DFT results

crystal & system & theory & remark & result \\
\hline
O vacancy with added H near the interface of orthorhombic Hf$_{0.5}$Zr$_{0.5}$O$_2$(100) on amorphous Al$_2$O$_3$ & 0.0 Å into the a-Al$_2$O$_3$ from interface 1 & DFT-r2SCAN & one site in one model; the passivant doesn't stay bonded at the defect; its depth differs with its charge; the same calculation in HSE06 missed its lab check & CTL (+3/+1) relative to the o-Hf$_{0.5}$Zr$_{0.5}$O$_2$ VBM 2.46 eV \\
O vacancy with added F near the interface of orthorhombic Hf$_{0.5}$Zr$_{0.5}$O$_2$(100) on amorphous SiO$_2$ & within orthorhombic-phase Hf$_{0.5}$Zr$_{0.5}$O$_2$ at a distance of 5.9 Å from interface 1 & DFT-HSE06 & one site in one model; this method missed its lab check & CTL (+1/0) relative to the o-Hf$_{0.5}$Zr$_{0.5}$O$_2$ VBM 5.16 eV \\